Simulation summary

According to PET-MAD-S 1.6+D3(BJ) (machine-learned potential), RbAuC2 in P4/mmm has a bulk modulus B of 38 GPa.
According to PET-MAD-S 1.6 (machine-learned potential), Mg4Pd3In in P4/mmm has a bulk modulus B of 79 GPa.
At the PET-MAD-S 1.6 (machine-learned potential) level, RaMgAsH in P3m1 shows a bulk modulus B of 40 GPa.
At the PET-MAD-S 1.6 (machine-learned potential) level, Ag2CuSiSTe3 in Cm shows a bulk modulus B of 52 GPa.
According to HSE06+D3, SiCl3 in R-3 has a bulk modulus B of 5 GPa.
At the MACE-MPA-0 (machine-learned potential) level, Ca3LaPd4 in P4/mmm shows a bulk modulus B of 56 GPa.
At the vdW-DF2 level, Cd3STe2 in Imm2 shows a bulk modulus B of 34 GPa.
At the r²SCAN level, CrFe4Rh in F-43m (remark: doubtful) shows a bulk modulus B of 181 GPa.
At the HSE06 level, Rb2CaSe2O8 in R-3m (on the lattice of Rb2PbSe2O8) shows a bulk modulus B of 28 GPa.
According to PET-OMat-S (machine-learned potential), MgSc5Ni3Ag3 in Imm2 has a bulk modulus B of 83 GPa.
According to r²SCAN, L12 Ni3Ge in Pm-3m has a bulk modulus B of 215 GPa.
According to SevenNet-l3i5 (machine-learned potential), Mn4Ni in I4/m has a bulk modulus B of 284 GPa.